Calculated properties

Ta$_2$As$_3$P (Cm, No. 8) (+2% uniaxial strain along [001]) was studied in PET-OMat-S (machine-learned potential) (remark: without LO-TO splitting), where its top optical phonon equals 317 cm⁻¹.
MnSnNSb (P3m1, No. 156) was studied in MACE-MPA-0 (machine-learned potential) (remark: without LO-TO splitting), where its top optical phonon equals 496 cm⁻¹.
Within PBE+D3(BJ), Ga4Te3S (P3m1) (-2% biaxial strain in the (0001) plane) (remark: without LO-TO splitting) is found to have a top optical phonon of 295 cm⁻¹.
SnSi$_{11}$ (R3, No. 146) was studied in DFT (LDA) (remark: without LO-TO splitting), where its top optical phonon equals 505 cm⁻¹.